Calculated properties

Calculations on a (116) slab of GdNiGa3Ge (#139) with r²SCAN (remark: on (116), next to Ga and Gd, at a higher saddle than the lowest, with the bond at 1.25 Å) yield a transition-state energy for splitting N2 in r2SCAN of 1.027 eV.
Calculations on a (010) slab of Th2CoC (#63) with r²SCAN (remark: on the Th side of (010), nearest to Co and Th, at a higher saddle than the lowest, with the bond at 1.17 Å) yield a transition-state energy for splitting N2 in r2SCAN of -0.02 eV.
With r²SCAN, we obtain for a (210) slab of HfZr2O (#52) (remark: on (210), next to Hf and Zr, at a higher saddle than the lowest, with the bond at 1.78 Å) a transition-state energy for splitting N2 in r2SCAN of -3.441 eV.
Calculations on a (001) slab of Tb2Co2Al (#71) with r²SCAN (remark: on (001), next to Co and Tb, at a higher saddle than the lowest, with the bond at 1.18 Å) yield a transition-state energy for splitting N2 in r2SCAN of -0.333 eV.